Calculations on the reaction OH* + PhCOOH → C7H5O2* + H2O (PhCOOH = benzoic acid) on methylated amorphous SiO2 (a model of SiOCH), with 2.8 Si-CH3 and 1.4 OH per nm² (1.45 nm² cell, gas at 10 Pa) with transition-state theory on ωB97M-V//r²SCAN+rVV10 (remark: r2SCAN+rVV10 missed its lab check on sticking probabilities; one patch of a glass that a learned potential made; the slab may have a lower form) yield a log10 of the net rate per site in s⁻¹ at 150 °C, ignoring competing reactions of -3.7, a log10 of the net rate per site in s⁻¹ at 250 °C, ignoring competing reactions of -3.3, a log10 of the net rate per site in s⁻¹ at 350 °C, ignoring competing reactions of -3.0 and a log10 of the net rate per site in s⁻¹ at 450 °C, ignoring competing reactions of -2.7.